Calculated properties

| Formula | Case | Functional | Remark | Activation energy for migration of the Hf–vacancy pair on Ir sites along [-101] [eV] | Activation energy for migration of the Hf–vacancy pair on Ir sites along [1-21] [eV] |
|---|---|---|---|---|---|
| Hf atom migration along the coincidence-matched Ir(111)/TiN(111) heterointerface with Ti-terminated TiN | lattices matched 16:13 by surface cells, in-plane rotation 13.9°, TiN lattice strained to fit by 0.8% and 0.8% | r²SCAN | this method missed its lab check; an idealized interface; metastable, as the host can rebuild around the defect | 2.72 | 2.72 |